Simulation summary

According to r2SCAN+rVV10 with HSE06 band edges, a bilayer with GaGeTe on top of phosphorene has a band offset CBM(GaGeTe) − CBM(phosphorene) of 0.0258 eV. According to r2SCAN+rVV10 with HSE06 band edges, In2Se3-tet on SnS has a band offset CBM(In2Se3-tet) − CBM(SnS) of -1.00 eV. According to r2SCAN+rVV10 with HSE06 band edges, a bilayer with MoTe2 on top of MoSeS has a band offset CBM(MoTe2) − CBM(MoSeS) of 0.573 eV. At the r2SCAN+rVV10 with HSE06 band edges level, a bilayer with PtTeSe on top of Bi2Se3 shows a band offset CBM(PtTeSe) − CBM(Bi2Se3) of 0.917 eV. At the r2SCAN+rVV10 with HSE06 band edges level, a bilayer with BiOCl on top of MoO3 shows a band offset CBM(BiOCl) − CBM(MoO3) of 1.91 eV. According to r2SCAN+rVV10 with HSE06 band edges, a bilayer with GeS on top of HfNBr has a band offset CBM(GeS) − CBM(HfNBr) of 0.944 eV. At the r2SCAN+rVV10 with HSE06 band edges level, WS2 on MoS2 shows a band offset CBM(WS2) − CBM(MoS2) of 0.358 eV. According to r2SCAN+rVV10 with HSE06 band edges, CdPSe3 on ZrNCl has a band offset CBM(CdPSe3) − CBM(ZrNCl) of 0.673 eV.